First-principles data

At the DFT (r2SCAN) level, a neutral vacant Sr site in tetragonal BaSr2InO [P4/mmm] (30-atom cell) shows a density of states within about 0.4 eV of the Fermi level of 0.669 states/eV per atom.
According to DFT-PBEsol, a substitutional Sn impurity at the Ni site in B2 nickel monoaluminide [Pm-3m] (1 in 16) has a density of states within about 0.4 eV of the Fermi level of 0.370 states/eV per atom.
According to r2SCAN+rVV10, monoclinic LaY3Te4O4 [C2] has a density of states within about 0.4 eV of the Fermi level of 0.183 states/eV per atom.
According to DFT (LDA), a substitutional Zr impurity at the Co site in Heusler MnCo2Si (1 in 16) has a density of states within about 0.4 eV of the Fermi level of 0.632 states/eV per atom, a spin polarisation near the Fermi level of 0.26 %, a net spin moment of the cell of 37.77 μB and a largest spin moment on one atom of 2.882 μB.
According to hybrid DFT (HSE06), a substitutional Ge impurity at the Sn site in trigonal Nb6FeSn2 [P31m] (1 in 6) has a density of states within about 0.4 eV of the Fermi level of 0.479 states/eV per atom.
At the DFT (r2SCAN) level, tetragonal Cu5SnAs [P4/mmm] shows a density of states within about 0.4 eV of the Fermi level of 0.264 states/eV per atom.
According to hybrid DFT (HSE06), a substitutional Ir impurity at the Rh site (13-fold site) in tetragonal YSc2Rh3 [P4/mmm] (1 in 12) has a density of states within about 0.4 eV of the Fermi level of 0.295 states/eV per atom.
According to hybrid DFT (HSE06), a neutral S vacancy in Zr5Sb3S [P-31m] (54-atom cell) has a density of states within about 0.4 eV of the Fermi level of 0.433 states/eV per atom.
At the HSE12s level, trigonal Hf3ZrBi2P2 [P3m1] shows a density of states within about 0.4 eV of the Fermi level of 0.247 states/eV per atom.
At the r2SCAN+rVV10 level, a substitutional Ag impurity at the Au site in monoclinic CaMg2Au2 [P2/m] (1 in 12) shows a density of states within about 0.4 eV of the Fermi level of 0.432 states/eV per atom.
According to DFT (r2SCAN), Mo substituting for V in TaV2Ge6 [C222] (1 in 8) has a density of states within about 0.4 eV of the Fermi level of 0.416 states/eV per atom.
At the hybrid DFT (HSE06) level, a neutral Ti-on-Sr antisite (site 2 of 2) in Sr3NbTi2O9 [P-3m1] (30-atom cell) shows a density of states within about 0.4 eV of the Fermi level of 0.183 states/eV per atom.